IrVTaTi in F-43m by r2SCAN => shear modulus μ 96.0 GPa, Young's modulus E 251 GPa, ν 0.31, ρ 12.8 g/cc, incompressibility K 215 GPa, Ranganathan–Ostoja-Starzewski anisotropy index 0.04
Al15Ga4AuLa5 in I4mm by r2SCAN => average QTAIM charge of La 1.37 e, average QTAIM charge of Au -3.05 e, average QTAIM charge of Ga -1.99 e, average QTAIM charge of Al 0.28 e
Al3Ni2Ce in P6/mmm by r2SCAN => real permittivity ε′ at 633 nm -0.13, Im(ε) at 633 nm 13
MoK2Br5Cl in C2 by HSE06 => calculated VBM–CBM gap 1.26 eV